dissociative attachment process e + SiFBr → F⁻ + SiBr in the gas phase; CCSD(T)//ωB97X-D3(BJ) (remark: not checked against measurements); thermochemical threshold at 0 K: 2.91 eV
gas-phase dissociative electron attachment e⁻ + Hdmae → (CH3)2NCH2CH2 + OH⁻, parent molecule: 2-dimethylaminoethanol; r2SCAN-D4//ωB97X-D3(BJ) (remark: not checked against measurements); thermochemical threshold at 0 K: 2.17 eV
HfO$_4$Si in I4$_1$/amd, B$_{\mathrm{Si}}$ defect, charge state -1; DFT (r2SCAN) (remark: such values missed their lab check, which had only other elements; the frozen core may make Hf's shifts 10 to 20% too large); average change in hafnium 4f binding energy from its perfect-crystal value for 2 atoms 2.8 Å from the defect center (initial-state approximation): -0.46 eV; average change in hafnium 4f binding energy from its perfect-crystal value for 4 atoms 3.5 Å from the defect center (initial-state approximation): -0.27 eV
bismuth interstitial in hydrogenated SiCN glass, 39 at.% hydrogen, charge state +3, E$_F$ at midgap, averaged over the lowest-energy site of each cell; PBEsol on r2SCAN geometries (remark: not checked against measurements; the glass is a bond-switching model; the glass settled further in some cells); E$_{sol}$ (ref. bulk Bi): 6.32 eV; solution energy relative to a free Bi atom: 3.42 eV